Computed values

Formula & Symmetry & Theory & Remark & E_f [eV atom⁻¹] \\
\hline
ordered AgBTe1.5Se0.5 & C2, monoclinic & r2SCAN & - & 0.08 \\
Ag2BaS3SeSi & P1, triclinic & optPBE-vdW & - & -0.98 \\
Hf2TaC2 & R-3m & r2SCAN & - & -0.85 \\
Ba4O10Zr3 & I4/mmm, tetragonal & r2SCAN & - & -3.51 \\
Ca2LaNbO6 & C2/m, monoclinic & RPA@r2SCAN & - & -3.19 \\
Al2O6SnSr & R-3, rhombohedral & PBEsol & - & -2.66 \\
Br2Cl2Cs2Sn & I4/mmm, tetragonal & mBEEF & - & -1.73 \\
Sc2SnTe4 & Cmmm & r2SCAN+SOC & - & -0.97 \\
ordered Sn0.4Ge0.6S0.4Se0.6 & R3m, rhombohedral & HSE06 & - & -0.24 \\
F2O6P2Se & P-3, trigonal & PBEsol+D3(BJ) & doubtful: it includes the strain energy of another functional's geometry & -1.86 \\
Li2PTl & Fm-3m, cubic & PBEsol & - & -0.34 \\
MgMnNi4Au2N2 & I4/mmm & HSE06 & not the ground state; doubtful & -0.30 \\
Cd3HgTe6Zn2 & Cm, monoclinic & r2SCAN+SOC & doubtful: it includes the strain energy of another functional's geometry & -0.49 \\
NiRh5 & P-6m2, hexagonal & r2SCAN & - & 0.06 \\
Si2TiW & Pmn2_1, orthorhombic & r2SCAN & - & -0.39 \\
CaMg2Te3 & Cmcm, orthorhombic & PET-OMAD-S (machine-learned potential) & - & -1.01 \\